First-principles data

According to r2SCAN meta-GGA, SrIrP (P213) has a shear modulus of elasticity of 35 GPa and a Young's modulus E of 96 GPa.
According to r2SCAN meta-GGA, Co5Fe3 (Cmmm) has a shear modulus of elasticity of 108 GPa and a Young's modulus E of 275 GPa.
At the r2SCAN meta-GGA level, PtSc4Zn3 (Pmmm) shows a shear modulus of elasticity of 53 GPa and a Young's modulus E of 133 GPa.
At the r²SCAN+rVV10 level, La3NPb (Pm-3m) shows a shear modulus of elasticity of 44 GPa and a Young's modulus E of 111 GPa.
At the r2SCAN meta-GGA level, N3PTi4 (P63/mmc) shows a shear modulus of elasticity of 169 GPa and a Young's modulus E of 414 GPa.
At the r²SCAN+rVV10 level, LiI (P63mc) shows a shear modulus of elasticity of 5 GPa and a Young's modulus E of 15 GPa. In experiments on LiI (NaCl structure, Fm-3m), the Young's modulus is 27.45 GPa (polycrystal, 298 K, Voigt-Reuss-Hill average of single-crystal constants, from single-crystal elastic constants). In experiments on LiI (rock salt, Fm-3m), the shear modulus is 10.89 GPa (single crystal, 295 K, Hill average of single-crystal constants, ultrasonic pulse).
According to r²SCAN+U, perovskite MnO3Y has a shear modulus of elasticity of 78 GPa and a Young's modulus E of 204 GPa.
At the r2SCAN meta-GGA level, BS3Tm4 (Cmmm) shows a shear modulus of elasticity of 70 GPa and a Young's modulus E of 169 GPa.
According to r2SCAN meta-GGA, HgK3O (P21/m) has a shear modulus of elasticity of 7 GPa and a Young's modulus E of 17 GPa.
According to r2SCAN meta-GGA, Lu2Se4Zn (Fd-3m) has a shear modulus of elasticity of 28 GPa and a Young's modulus E of 74 GPa.
According to r2SCAN meta-GGA, GeIr3La4 (Pmm2) has a shear modulus of elasticity of 20 GPa and a Young's modulus E of 55 GPa.
According to r2SCAN meta-GGA, Ba2PdIn3 (Cm) has a shear modulus of elasticity of 14 GPa and a Young's modulus E of 37 GPa.
At the r2SCAN meta-GGA level, Cr4S8Si (F-43m) shows a shear modulus of elasticity of 38 GPa and a Young's modulus E of 96 GPa.
According to GGA-PBEsol, BaLi2Pb3 (P6/mmm) has a shear modulus of elasticity of 17 GPa and a Young's modulus E of 43 GPa.
According to r2SCAN meta-GGA, Nd2Pt3Sn5 (Cmc21) has a shear modulus of elasticity of 44 GPa and a Young's modulus E of 115 GPa.
At the r2SCAN meta-GGA level, Ir2S2Sc7 (Imm2) shows a shear modulus of elasticity of 44 GPa and a Young's modulus E of 115 GPa.